Calculated properties

Q: What does DD-r2SCAN give for a vacancy of O next to interstitial H in monoclinic HfO2 (P21/c) (on the O site with 3 Hf neighbours at a mean 2.08 Å, net spin 0 μB at charge +3 and 1 μB at charge +2) (remark: one charge is never the lowest (negative U); the pair isn't bound at some charges)?
A: The total mass-weighted distortion ΔQ (+3/+2) is 3.67 amu^½ Å and the maximum displacement of any atom between the q = +3 and q = +2 geometries is 0.23 Å.

Task: estimate the DD-r2SCAN result for an Al interstitial (Alᵢ) in AlN (net spin moment: 1 μB for charge 0, 0 μB for charge -1, metastable defect configuration for charge -1).
Answer: total mass-weighted distortion ΔQ (0/-1) 1.76 amu^½ Å and maximum displacement of any atom between the q = 0 and q = -1 geometries 0.15 Å

Task: estimate the r²SCAN result for a defect pair of Si-site P and a C antisite on the Si site (P(Si)–C(Si)) in 4H-CSi (Si(k) and Si(k) sites, total magnetization 1 μ_B (q = 0) and 0 μ_B (q = -1)) (remark: one charge is never the lowest (negative U)).
Answer: total mass-weighted distortion ΔQ (0/-1) 1.23 amu^½ Å and maximum displacement of any atom between the q = 0 and q = -1 geometries 0.30 Å

Q: What does DD-r2SCAN give for Te on O's site in α-Al2O3 (R-3c) (net spin 1 μB at charge +3 and 0 μB at charge +2, in a metastable form at charge +3) (remark: one charge is never the lowest (negative U))?
A: The total mass-weighted distortion ΔQ (+3/+2) is 2.43 amu^½ Å and the maximum displacement of any atom between the q = +3 and q = +2 geometries is 0.17 Å.

Q: What does r²SCAN give for a defect pair of In at a substitutional site and Ga at a substitutional site (In(Si)–Ga(Si)) in Si (net magnetization 0 μB (q = 0), 1 μB (q = -1))?
A: The total mass-weighted distortion ΔQ (0/-1) is 1.87 amu^½ Å and the maximum displacement of any atom between the q = 0 and q = -1 geometries is 0.12 Å.

Q: What does HISS give for Mg-site vanadium in MgO (net magnetization 2 μB (q = +1), 3 μB (q = 0))?
A: The total mass-weighted distortion ΔQ (+1/0) is 1.11 amu^½ Å and the maximum displacement of any atom between the q = +1 and q = 0 geometries is 0.10 Å.

Task: estimate the HSE result for Au on Zn's site in wurtzite ZnO (P63mc) (net spin 1 μB at charge +2 and 0 μB at charge +1).
Answer: total mass-weighted distortion ΔQ (+2/+1) 2.27 amu^½ Å and maximum displacement of any atom between the q = +2 and q = +1 geometries 0.12 Å

Q: What does DD-r2SCAN give for a defect pair of a single vacancy and Be at a substitutional site (V(C)–Be(C)) in diamond (C) (net magnetization 2 μB (q = -2), 1 μB (q = -3)) (remark: an unsure charge correction)?
A: The total mass-weighted distortion ΔQ (-2/-3) is 0.62 amu^½ Å and the maximum displacement of any atom between the q = -2 and q = -3 geometries is 0.17 Å.

Q: What does HISS give for Y-site Sn (Sn(Y)) in cubic O₃Y₂ (Y site with 6 O ligands, mean bond length 2.28 Å, net spin moment 0 μB when the charge is -1 and 1 μB when it is -2) (remark: one charge is never the lowest (negative U))?
A: The total mass-weighted distortion ΔQ (-1/-2) is 5.62 amu^½ Å and the maximum displacement of any atom between the q = -1 and q = -2 geometries is 0.40 Å.

Q: What does HSE give for Si-site Tc (Tc(Si)) in α-quartz O₂Si (net magnetization 3 μB (q = 0), 4 μB (q = -1))?
A: The total mass-weighted distortion ΔQ (0/-1) is 4.80 amu^½ Å and the maximum displacement of any atom between the q = 0 and q = -1 geometries is 0.44 Å.

Task: estimate the DD-r2SCAN result for a defect pair of a Zn antisite on the Ga site and a Ga antisite on the Zn site (Zn(Ga)–Ga(Zn)) in GaInO₄Zn (P2/m) (ordered cations, spin moment of 1 μB in the +1 charge state and 0 μB in the 0 charge state, with the +1 state in a metastable geometry).
Answer: total mass-weighted distortion ΔQ (+1/0) 3.27 amu^½ Å and maximum displacement of any atom between the q = +1 and q = 0 geometries 0.18 Å

Task: estimate the r²SCAN result for Ti-site Os (Os(Ti)) in rutile O₂Ti (P4₂/mnm) (net magnetization 3 μB (q = +1), 2 μB (q = 0)) (remark: depends on the cell's size).
Answer: total mass-weighted distortion ΔQ (+1/0) 1.98 amu^½ Å and maximum displacement of any atom between the q = +1 and q = 0 geometries 0.14 Å

Task: estimate the r²SCAN result for Ga-site vanadium in GaP (net magnetization 2 μB (q = 0), 3 μB (q = -1)).
Answer: total mass-weighted distortion ΔQ (0/-1) 1.97 amu^½ Å and maximum displacement of any atom between the q = 0 and q = -1 geometries 0.17 Å

Task: estimate the HISS result for a defect pair of a N interstitial and N-site As (Nᵢ–As(N)) in GaN (net magnetization 1 μB (q = 0), 0 μB (q = -1)) (remark: the pair isn't bound at some charges).
Answer: total mass-weighted distortion ΔQ (0/-1) 2.44 amu^½ Å and maximum displacement of any atom between the q = 0 and q = -1 geometries 0.21 Å

Task: estimate the HSE result for O-site P (P(O)) in β-Ga₂O₃ (O site with 3 Ga ligands, mean bond length 1.91 Å, net spin moment 1 μB when the charge is 0 and 0 μB when it is -1) (remark: one charge is never the lowest (negative U)).
Answer: total mass-weighted distortion ΔQ (0/-1) 3.19 amu^½ Å and maximum displacement of any atom between the q = 0 and q = -1 geometries 0.25 Å

Q: What does HSE give for Si-site Tc (Tc(Si)) in beta-N₄Si₃ (P6₃/m) (net spin moment: 2 μB for charge -3, 3 μB for charge -4, metastable defect configuration for charge -3) (remark: one charge is never the lowest (negative U); an unsure charge correction)?
A: The total mass-weighted distortion ΔQ (-3/-4) is 4.48 amu^½ Å and the maximum displacement of any atom between the q = -3 and q = -4 geometries is 0.71 Å.